Q: What does PBE give for the (110) surface plane of beta-cobalt monoaluminide (10.1 Å thick)?
A: The average DOS within approximately ±0.2 eV of the Fermi level is 0.608 states/eV per atom.

Q: What does PBEsol give for the (001) surface plane of Fe3Mn2 [No. 12] (13.3 Å thick)?
A: The average DOS within approximately ±0.2 eV of the Fermi level is 1.147 states/eV per atom, the spin polarisation near the Fermi level is 33.74 % and the maximum spin magnetic moment on a single atom is 3.279 μB.

Q: What does PBE give for the (110) surface plane of Sn2Ag [No. 139] (6.8 Å thick) (remark: doubtful)?
A: The average DOS within approximately ±0.2 eV of the Fermi level is 0.734 states/eV per atom.

Task: estimate the PBE result for the (10-11) surface plane of elemental bismuth-I (18.9 Å thick).
Answer: average DOS within approximately ±0.2 eV of the Fermi level 0.279 states/eV per atom

Q: What does PBEsol give for Ni2CoSi6 [No. 71]?
A: The average DOS within approximately ±0.2 eV of the Fermi level is 0.142 states/eV per atom.

Q: What does PBE give for the (11-20) surface of theta-TaN [P-6m2] (5.8 Å film)?
A: The average DOS within approximately ±0.2 eV of the Fermi level is 0.571 states/eV per atom.

Q: What does PBE give for CuRu3 [No. 187]?
A: The average DOS within approximately ±0.2 eV of the Fermi level is 0.754 states/eV per atom, the mean carrier speed at the Fermi energy is 4.990 10⁵ m/s, the Voigt–Reuss–Hill shear modulus is 124.5 GPa, the VRH-averaged elastic modulus E is 319.9 GPa, the stiffness matrix element C11 is 483.1 GPa and the stiffness matrix element C12 is 158.2 GPa.

Task: estimate the PBEsol result for a free-standing 2D crystal of ZrHfSe2Te2 [No. 6] (2-layer) (remark: doubtful: the k-mesh, or the interpolation on it, may be too coarse).
Answer: average DOS within approximately ±0.2 eV of the Fermi level 0.203 states/eV per atom

Task: estimate the r2SCAN result for the (110) surface plane of NiFe2 [No. 67] (3.5 Å thick).
Answer: average DOS within approximately ±0.2 eV of the Fermi level 0.645 states/eV per atom, spin polarisation near the Fermi level -54.89 % and maximum spin magnetic moment on a single atom 2.959 μB

Q: What does PW91 give for the (11-20) surface plane of BiIn2 [No. 194] (10.8 Å thick)?
A: The average DOS within approximately ±0.2 eV of the Fermi level is 0.486 states/eV per atom.

Task: estimate the LDA result for the (001) surface of CrB [Cmcm] (8.7 Å film) (remark: doubtful).
Answer: average DOS within approximately ±0.2 eV of the Fermi level 0.946 states/eV per atom

Q: What does LDA give for the (10-10) surface plane of α-nickel sulphide (9.0 Å thick)?
A: The average DOS within approximately ±0.2 eV of the Fermi level is 0.701 states/eV per atom.

Task: estimate the LDA result for a (111)-oriented film of cobalt metal (Co) (approximately 8 Å thick, with Ru on the outermost Co sites).
Answer: average DOS within approximately ±0.2 eV of the Fermi level 1.689 states/eV per atom, spin polarisation near the Fermi level -9.49 % and maximum spin magnetic moment on a single atom 1.134 μB

Q: What does WC give for the (111) surface plane of HgPt3 [No. 221] (9.2 Å thick)?
A: The average DOS within approximately ±0.2 eV of the Fermi level is 1.077 states/eV per atom.

Task: estimate the PBEsol result for Nb2CrCN2 [No. 44].
Answer: average DOS within approximately ±0.2 eV of the Fermi level 0.458 states/eV per atom, spin polarisation near the Fermi level 15.48 % and maximum spin magnetic moment on a single atom 1.660 μB

Q: What does RPBE give for the (11-20) surface plane of In2NSb [No. 160] (5.8 Å thick)?
A: The average DOS within approximately ±0.2 eV of the Fermi level is 0.200 states/eV per atom.